Computed values

formula, space group, method, energy offset ΔE to the next same-spin valence band [eV], energy offset to the valence-band maximum of the other spin channel [eV]
Ba2AlV2F11, P32, r²SCAN+U, 0.00, 0.27